Simulation summary

formula  space group  functional  remark  mixing energy relative to SbSe$_{2}$ and BiSe$_{2}$ in the C2/m structure [meV atom⁻¹]
BiSbSe$_{4}$  P$\bar{1}$  rev-vdW-DF2  -  0.667
Bi$_{3}$SbSe$_{8}$  P1  r2SCANh  doubtful: it includes the strain energy of another functional's geometry  1.208